DFT results

- CdTe, doped with 10^17 cm⁻³ P, grown at 800 °C with anion share 0.25: our DFT code (r2SCAN) log₁₀(p/cm⁻³) 17.23, supersaturation expressed as a chemical potential difference -0.935 eV
- HfO2 with 4-fold coordinated oxygen next to niobium and silicon for Δμ(O) = −3 eV: VASP (PBEsol, Makov-Payne) (remark: Fermi level 2 eV below the conduction edge) formation energy (E_form) 1.35 eV
- rock-salt LaS in Fm-3m: r2SCAN, with faces that PET-OMat relaxed and DFT didn't E_f of a 5 nm particle (ML-relaxed slabs, no DFT relaxation) -2.312 eV atom⁻¹
- SmCoSi2 in Cmcm, #63: DFT-r2SCAN (remark: 4f moments left out) total magnetic moment per atom 0.00 μB/atom
- LiCN (011) surface in Pnma, #62: r2SCAN+rVV10 VBM depth below vacuum 7.39 eV
- RhPb2 in I4/mcm: r2SCAN+rVV10 calculated electronic band gap 0.00 eV; vs experiment: band gap = 0 eV (C16, a metal, no gap)
- crystal of GaAs grown at anion share 0.15 and a temperature of 800 °C, with zinc doping of 10^18 per cm³: our DFT code (r2SCAN) (remark: an upper limit) log₁₀ of the concentration of compensating charges in cm⁻³ 12
- TlCuWS4 in I-4: DFT-HSE06 calculated smallest valence-to-conduction band separation at the same k-point 2.66 eV
- SrPtP in I4_1md, #109: DFT-r2SCAN total magnetic moment per atom 0.00 μB/atom
- SmVB4 in Pbam: DFT-r2SCAN (remark: 4f moments left out) total magnetic moment per atom 0.00 μB/atom
- Si: silicon with 1 B added and 2 Si removed, structure 189a96: our DFT code (PBEsol) energy change from the start -2.93 eV
- AuIn in Cmcm, #63: r2SCAN+rVV10 density ρ 12.54 g/cm3, formation energy with respect to competing phases -22 meV per atom, cohesive energy (E_coh) 3.50 eV atom⁻¹, density of states at the Fermi level 0.28 per eV per atom
- RbTh3As4 in R-3m, #166: DFT-PBE density ρ 7.32 g/cm3, formation energy with respect to competing phases 17 meV per atom, cohesive energy (E_coh) 5.10 eV atom⁻¹, density of states at the Fermi level 0.32 per eV per atom
- crystal of SnSe grown at anion share 1 and a temperature of 360 °C, with sodium doping of 10^18.33 per cm³: VASP (PBEsol) (remark: an upper limit) log₁₀ of the concentration of compensating charges in cm⁻³ 12
- TlInCl6 in R-3: r2SCAN+rVV10 total magnetic moment per atom 0.00 μB/atom
- ScCuSn in P6_3mc, #186: DFT-r2SCAN formation energy per atom -0.59 eV atom⁻¹
- TlCu3Se2 in C2/m, #12: DFT-HSE06 calculated smallest valence-to-conduction band separation at the same k-point 0.92 eV
- La2ON in I4_1/amd, #141: DFT-r2SCAN formation energy per atom -2.36 eV atom⁻¹
- Sr3Ge2O7 (001) surface in I4/mmm, #139: DFT-r2SCAN surface energy γ 0.66 J/m2
- AlN: AlN with 3 H added, in charge state +1, structure 4ab225: our DFT code (PBEsol) energy change from the start -0.75 eV
- CaY2Cu3Si3 in Amm2, #38: DFT-r2SCAN cell volume per atom 19.1 Å3/atom
- LiSrBi (101) surface in Pnma, #62: r2SCAN+rVV10 ionization energy (IE) calculated with a semilocal XC functional 2.95 eV, semilocal electron affinity χ = E_vac − EC 2.15 eV
- CaAuPb (010) surface in Pmmn, #59: DFT-r2SCAN surface energy γ 0.69 J/m2
- Zr3W2Ga3B in P63/mcm: DFT-r2SCAN total magnetic moment per atom 0.00 μB/atom